DFT results

Within r²SCAN, Sr2CuAuAl4 (space group Amm2) is found to have an E_f of -0.45 eV per atom.
Within r²SCAN, trigonal RbLiNbF6 (space group P-31c, No. 163) is found to have an E_f of -3.24 eV per atom.